Computed values

orthorhombic ordered BaTe0.75Se0.25 (Cmmm, no. 65)
functional: r2SCAN + spin-orbit coupling
r2SCAN gap with the coupling: 1.74 eV

tetragonal CrIrMn2 (P4/mmm, no. 123)
functional: DFT (r2SCAN)
formation energy: -0.34 eV/atom

tetragonal Ga8RuY2 (P4/mmm, no. 123)
functional: DFT (r2SCAN)
resistivity times mean free path along worst axis: 26.3 ×10⁻¹⁶ Ω m²

tetragonal GeNiZn (I4/mmm, no. 139)
functional: DFT (r2SCAN)
interband ε2 (3 eV): 10
interband ε2 (5 eV): 9.7